First-principles data

Compound; System; Functional; Remark; Result
(111) surface of silicon with every outermost atom terminated by a single hydrogen atom; etch step (*Si)SiHF2 + HCl(g) → *SiH + SiHClF2(g) (HCl breaking the last Si-Si back bond), 1.15 nm² cell; HSE06-D3(BJ)//r²SCAN+rVV10 with a ωB97M-V cluster correction; r2SCAN+rVV10 missed its lab check on barriers; "E(TS) − E(adsorbed reactants) 1.65 eV; E(TS) − E(separated reactants) 1.44 eV; reverse barrier height measured from the adsorbed product state 2.50 eV"
methylated amorphous SiO2 (a model of SiOCH), with 2.8 Si-CH3 and 1.4 OH per nm², carrying the product of O-H* + Ru(EtCp)2 → O-Ru(EtCp)* + EtCpH; reaction Ru(EtCp)* + H2 → RuH(EtCp)* + H* (with that H on an atom that held the fragment), 1.45 nm² cell; optB88-vdW//r²SCAN+rVV10; "not checked against measurements; one patch of a glass that a learned potential made; the precursor's own reaction is doubtful; the slab may have a lower form"; "ETS − EIS, with the adsorbed state as initial state (IS) 1.03 eV; apparent barrier (transition state vs. separated reactants) 0.61 eV; ΔEr for forming the adsorbed products from the non-interacting reactants 0.54 eV"